formula & space group & case & functional & remark & result \\
\hline
tantalum(IV) selenide & R$\bar{3}$m & - & r2SCAN+D3(BJ) & - & ΔH$_f$ -0.91 eV/atom \\
SbInF6 & R-3 & -0.75% biaxial strain in the (0001) plane & r²SCAN & doubtful & conduction-band effective mass 0.61 mₑ \\
BaPdSiGe2 & I4mm & (001)-plane biaxial strain: +1.5% & WC & - & density of states within about 0.2 eV of the Fermi energy 0.387 states/eV per atom \\
rhombohedral lanthanum aluminum oxide & R$\bar{3}$c & +1.2% shear strain between [1-100] and [11-20] & HSE06 & - & conduction-band effective mass 0.53 mₑ \\
Li$_4$RhAg$_3$ & R$\bar{3}$m & - & PET-MAD-S 1.6 (machine-learned potential) & - & lowest ω$_{opt}$(Γ) (< 0 if imaginary) 74.03 cm-1 \\
Ga$_2$AlAs$_2$P & P3m1 & - & r²SCAN & - & conduction-band effective mass 0.16 mₑ \\
Ag2ScAlS2Te2 & C2 & on the lattice of Ag2AlGaS2Te2 & GW (G0W0@HSE06) & - & calculated band-gap energy 2.26 eV \\
SrMgHg$_2$In$_2$ & P$\bar{3}$m1 & on the lattice of SrMgAg2In2 & HSE06 & - & density of states within about 0.2 eV of the Fermi energy 0.315 states/eV per atom \\